DFT results

low-density non-crystalline InGaZnO4 (mass density 5.24 g/cm³), O atom (neighbours Ga at 1.91 Å (which has 4 O), In at 2.18 Å (5 O), In at 2.22 Å (6 O), In at 2.23 Å (6 O)), defect-free, quenched sample 8, 1 eV broadening, energy scale calibrated to ZnO's measured peak
functional: r2SCAN with a full core hole
remark: not checked against measurements; a learned potential made the glass
peak cross-section of the O K-edge absorption (1st of 2 peaks): 1.00 Mb
peak cross-section of the O K-edge absorption (2nd of 2 peaks): 0.91 Mb